DFT results

With r²SCAN, we obtain for Ir-substituting Sn at the [001] symmetric tilt Σ5 (310) grain boundary in CsCl-type IrAl (most stable solute configuration, Γ = 1/0.85 atoms/nm²) a shortest Sn-Ir distance from the solute of 2.52 Å, a shortest Sn-Al distance from the solute of 2.75 Å, an atoms-in-molecules (AIM) charge of the Sn solute atom of 0.18 e and a Voronoi volume of the Sn solute of 16.7 Å³.